1. sublimation Cd2(C7H14NS2)4(s) → Cd2(C7H14NS2)4(g) (C7H14NS2 has SMILES CC(C)N(C(=S)[S-])C(C)C), molecular crystal, space group P21/c, 2 formula units per primitive cell: r²SCAN+rVV10//rev-vdW-DF2 (remark: the same calculation in rev-vdW-DF2 missed its lab check on differences between like compounds) static sublimation energy without vibrational contributions 272.7 kJ/mol, Δ_subH at 298 K 269.6 kJ/mol
2. amorphous InGaZnO4 (cooled at 3 K/ps), In atom (bonded to 6 O; to 5 O without the defect; 2.65 Å from the defect) at interstitial H (charge +1; as a hydroxyl; nearest metals Ga at 2.5 Å, In at 2.7 Å, Ga at 2.9 Å, In at 3.1 Å and Zn at 3.1 Å): LAK on r²SCAN geometries (remark: such values missed their lab check, which had only other elements; a learned potential made the glass) ¹¹⁵In quadrupolar coupling constant C_Q -352 MHz
3. rearranged form of fluorinated β-Ga2O3(010), with terminal F and bridging F, recoil ejection of O from the surface, kick 50° from the outward normal at a random open azimuth to the O atom, which has 3 O-Ga bonds to the surface and lies 1.75 Å below the highest atom, 1.37 nm² cell at 0 K: r²SCAN molecular dynamics (remark: not checked against measurements; it passes close to another atom) recoil energy threshold 11.8 eV, ratio of threshold recoil energy to frozen-atom removal energy 1.48
4. hydroxylated α-Al₂O₃(0001) (15.3 bridging OH/nm²), band of the bend of OH bonded to two Al (the 2nd highest in wavenumber of 3 such; 2 modes per cell) at the reacting site before the step O-H* + SiPh(OMe)3 → O-SiPh(OMe)2* + MeOH, 1.4 nm² cell: PBEsol (remark: such values missed their lab check in r2SCAN+rVV10; less sure, as it couples to atoms that were held) intensity-weighted band center in the harmonic approximation 779 cm-1
5. a regular O atom near the interface of amorphous SiO2 on β-Ga2O3(-201), 1.4 Å into the amorphous SiO2 from interface 1, total charge +1, reaction: among the atoms of O-H, a step that breaks Ga-O and O-H and forms O-H: HISS (remark: one path at one site in one model; a more direct path may be much lower; not checked against measurements) E_TS − E_IS 0.69 eV
6. a-SiO₂ (4.1 OH/nm²), band of the bend of OH bonded to Si (mixed with the motion of the slab's own bonds; the 3rd highest in wavenumber of 3 such; one mode per cell) at the reacting site before the step O-H* + O-Hf(OH)3* → (O)2Hf(OH)2* + H2O (earlier: HfCl4 binds at O-H and loses Cl as HCl, then H2O replaces the grafted group's Cl with OH, releasing HCl (three times)), 1.5 nm² cell: PBEsol (remark: such values missed their lab check in r2SCAN+rVV10; one small patch, and a learned potential made the glass) wave number (harmonic) 831 cm-1
7. clean monoclinic HfO₂(001) surface, surface Hf atom (bonded to 4 O, and to C of the adsorbate; 0.8 Å below the adsorbate-free surface's top heavy atom) beside intact adsorbed C2H4, coverage 0.95 per nm²: HSE06 ΔSCF on r²SCAN+rVV10 geometries (remark: its lab check passed, but had no case like this; the surface is metastable, as it has a lower form; its calibration, in a metal, may not carry over; a bond of the surface opens; less sure for a transition metal in a compound) Hf 4f7/2 binding energy (referenced to the vacuum level of the adsorbate-free surface, calibrated to one measured line) 21.76 eV
8. (Mg, Ti) co-doped layered hexagonal AlN with 8.33% Mg and 8.33% Ti on the cation sites, layers held flat, clamped to the wurtzite phase's (0001) plane at +3% biaxial strain, one quasi-random Al40Mg4Ti4N48 cell: PBEsol (remark: the same calculation in HSE06 missed its lab check) calculated E_g (counting any defect levels) 1.10 eV
9. ZrB₂ (P6/mmm), Mg diffusion by exchange with a vacancy, on Zr's site, paired with a vacancy of Zr: PBEsol on r²SCAN geometries (remark: not checked against measurements; activation energies built on it missed their lab check) migration barrier within the (001) plane 5.37 eV, E_m (3D), upper bound 8.49 eV, peak energy of the highest impurity–vacancy exchange step, measured from the most strongly bound impurity–vacancy pair 2.25 eV
10. zincblende GaAs, Fe interstitial (Feᵢ), charge +2, spin 2, about C3v symmetry, nucleus: As with 1 Fe at 2.48 Å and 4 Ga at 2.51 to 2.55 Å, 2.48 Å from the atom with the most spin, mean of 3 alike: PBEsol on HSE06 geometries (remark: the isotropic part lacks core polarization; in a test radical the isotropic part was over 25% off the all-electron value) ⁷⁵As isotropic hyperfine coupling constant a_iso 5.14 MHz, ⁷⁵As anisotropic hyperfine constant b (A∥ = a + 2b) 4.80 MHz
11. amorphous GeSe₂ network, one triplet O2 molecule, at one cell's lowest site, centred 3.42 Å from the nearest atom of the undisturbed glass, closest contact O to Se 3.30 Å, at rest: r²SCAN+rVV10 (remark: a learned potential made the glass; the search can miss sites where the gas takes an electron or reacts) highest harmonic normal-mode frequency of the gas species with the glass network fixed 1600 cm-1, harmonic vibrational frequency of the guest's 2nd highest mode with the glass atoms frozen 80 cm-1, 3rd highest harmonic frequency of the guest (host atoms fixed) 70 cm-1, 4th highest harmonic normal-mode frequency of the gas species with the glass network fixed 60 cm-1, 5th highest harmonic normal-mode frequency of the gas species with the glass network fixed 50 cm-1, 6th highest harmonic normal-mode frequency of the gas species with the glass network fixed 30 cm-1
12. HfZrO₄ (Pc), H–W complex (Hᵢ–W_Hf), polar orthorhombic phase, Hf and Zr in alternate (001) planes, charge -2, spin 1/2, about C1 symmetry, nucleus: Zr with 7 O at 2.03 to 2.35 Å, 3.76 Å from the atom with the most spin: r²SCAN on HSE06 geometries (remark: hardly checked against measurements for such a metal; the isotropic part is numerically unsure by about 3 MHz; the isotropic part lacks core polarization; in a test radical the isotropic part was over 25% off the all-electron value) ⁹¹Zr Fermi contact term A_iso -7.13 MHz
13. substitutional defect Si_Se in an unsupported GaSe sheet one monolayer thick: r²SCAN+rVV10 (remark: such values missed their lab check) acceptor ionization energy (-/0) 1.62 eV, transition level ε(-/0) measured down from the CBM 0.97 eV, vacuum-referenced (0/-1) charge transition level -4.46 eV, transition level ε(2-/-) measured from the VBM 2.68 eV, transition level ε(2-/-) measured down from the CBM -0.09 eV, vacuum-referenced (-1/-2) charge transition level -3.40 eV
14. 4H-SiC (P6₃mc), Sc on the Si site (ScSi), 4H polytype, charge 0, spin 1/2, on the quasi-cubic site of Si, about Cs symmetry, nucleus: C with 4 Si at 1.87 to 1.90 Å, 2.82 Å from the atom with the most spin, mean of 2 alike: r²SCAN on HSE06 geometries integrated spin magnetization in the atom's Voronoi volume 0.068 electrons
15. reaction of HF with SiF₃(CH₂OH) in water to give CH₃OH and SiF₄, undissociated molecules at 1 mol/L in pure water, no explicit solvent: DLPNO-CCSD(T)/CBS//B3LYP-D4 plus ωB97M-V/SMD solvation (remark: checked against only a few measurements; the continuum hydrates HF too weakly) ΔG of reaction (25 °C) -128.4 kJ/mol
16. amorphous In-Ga-Zn-O (In:Ga:Zn = 1:1:4), O atom (bonded to 1 In, 1 Ga and 1 Zn; to 1 In, 2 Ga and 1 Zn without the defect; 2.79 Å from the defect) at interstitial H (charge -1; as a hydroxyl; nearest metals Ga at 2.4 Å, Ga at 2.6 Å, Ga at 2.6 Å, Zn at 2.7 Å and Zn at 2.8 Å): r²SCAN (remark: such values missed their lab check; a learned potential made the glass; it may ionize in a larger cell; metals trap two of the electrons, and in HSE06 such forms are almost never as stable as charge +1; includes a lasting rearrangement of the glass; the sign means little, as η is near 1) electric quadrupole coupling constant C_Q of the O-17 nucleus 4.01 MHz, asymmetry parameter η of the electric field gradient tensor 0.95